Si: silicon with 1 F and 1 Sn added, and 3 Si removed, in charge state −1, structure 44154a by PBEsol -> energy difference ΔE with respect to the starting configuration -1.41 eV